Computed values

Within ωB97X-D3(BJ), the transition state of the gas-phase oxidative addition WCp2 + GeH4 → WH(GeH3)Cp2 (singlet path) (remark: spin-contaminated) is found to have a length of the Ge-H bond being cleaved of 1.55 Å, a Mayer bond order of the breaking Ge–H bond of 0.84, a r(W–Ge) for the bond being formed of 3.65 Å, a forming-bond W-Ge Mayer BO of 0.12, a r(W–H) for the bond being formed of 2.43 Å and a forming-bond W-H Mayer BO of 0.11.
an intermediate of the gas-phase oxidative addition Rh(MeCp) + GeH4 → RhH(GeH3)(MeCp) (triplet, with both the old and the new bonds) was studied in ωB97X-D3(BJ), where its scissile Ge–H bond distance equals 1.85 Å, its Ge-H MBO (bond broken on reaction) equals 0.38, its Rh-Ge bond distance (bond that forms during the reaction) equals 2.44 Å, its Rh-Ge Mayer bond order (bond formed by the reaction) equals 0.72, its Rh-H bond distance (bond that forms during the reaction) equals 1.63 Å and its Rh-H Mayer bond order (bond formed by the reaction) equals 0.61.